r2SCAN+rVV10 predicts that the reaction Ga(CH3)2* → GaCH3* + CH3* (decomposition of an adsorbed fragment; the group's CH3 moves to a surface Si atom that is three or more bonds from its site, and its Ga atom bonds to a surface Ge atom that is two bonds from its site) at the two atoms of one dimer (Si-Ga(CH3)2 and Si-CH3) on otherwise clean Si0.5Ge0.5(001)-(2×1) coherently strained to Si (−2.0% strain) (2.36 nm² cell) (remark: a state with two lone dangling bonds may have a lower, spin-polarized form; one random arrangement of the alloy; the reference surface isn't in its lowest form; the reference surface relaxed to a lower form) has a new C-Si bond length in the product of 1.88 Å and a new Ga-Ge bond length in the product of 2.51 Å.

r2SCAN+rVV10 predicts that the etch step *AlF + HF(g) → *AlF-F + H (on 1 O) (HF splitting its H-F bond; once the site has reacted with 1 HF) on adsorbate-free amorphous Al2O3 (at a site with one Al that starts bonded to F at 1.66, O at 1.71, O at 1.79 and O at 1.83 Å, 1.11 nm² cell) (remark: one patch of a glass that a learned potential made) has a calculated HOMO–LUMO gap of the thin slab before the step, including surface states of 4.40 eV, a calculated thin-slab band gap including surface states at the transition state of 4.42 eV and a calculated energy gap E_g of the thin slab with its surface states after reaction, before product desorption of 4.39 eV.

LDA on r2SCAN+rVV10 geometries gives a free-standing (0001) film of 6 cation layers cut from hexagonal (P-3m1) La2O3 (indexed on a 3.9 × 3.9 × 6.1 Å cell, 2×2 cell, bare, doped with 1 Sc for La per 53 Å² cell, dopants in the middle layers) (remark: not checked against measurements) a solution energy (taking up bixbyite Sc2O3 and giving off hexagonal La2O3) of 1.098 eV per Sc and an abs. change in face-to-face E_vac offset (doped vs. undoped) of 0.45 eV.

r²SCAN gives an O atom (bonded to 2 Ga and 1 Zn; 3.68 Å from the defect) at an O vacancy (charge +2; the missing O was bonded to 2 Ga and 1 Zn; nearest metals Zn at 2.0 Å, Ga at 2.3 Å, Ga at 2.6 Å, In at 3.0 Å and Ga at 3.7 Å) in amorphous multicomponent oxide with In, Ga and Zn cations in a mole ratio of 1:4:1 (remark: such values missed their lab check; a learned potential made the glass; includes a lasting rearrangement of the glass) a ¹⁷O C_Q of 5.37 MHz and an EFG asymmetry parameter η of 0.51.